Simulation summary

crystal	space group	functional	remark	mixing energy relative to LaY3Se4 and LaBi3Se4 in the Pm-3m structure [meV atom⁻¹]
LaY2BiSe4	P4/mmm	PBE	doubtful: the cell and its end members may not have kept one structure	45.26
LaYBi2Se4	P4/mmm	LDA (VWN)	doubtful: it includes the strain energy of another functional's geometry	54.36